Computed values

Crystal  Symmetry  System  Functional  Result
InP (indium phosphide)  F-43m, no. 216  biaxial tension, ε_xx = ε_yy, σ_zz = 0, z ⊥ (110)  DFT-r2SCAN  change in volume when biaxially strained by 12% 19.5 %; change in volume when biaxially strained by 14% 23.4 %; change in volume when biaxially strained by 16% 27.5 %; change in volume when biaxially strained by 18% 31.7 %; change in volume when biaxially strained by 20% 36.2 %
Si  Fd-3m  ordered alloy with Sn on 1 of 32 Si sites, neutral Si31Sn cell of symmetry I-43m, in tension along [111], other stresses relaxed  DFT-r2SCAN  volumetric strain at a tensile strain of 1% 0.7 %; volumetric strain at a tensile strain of 2.5% 1.7 %; volumetric strain at a tensile strain of 5% 3.4 %; volumetric strain at a tensile strain of 7.5% 5.3 %; volumetric strain at a tensile strain of 10% 7.3 %; volumetric strain at a tensile strain of 12.5% 9.4 %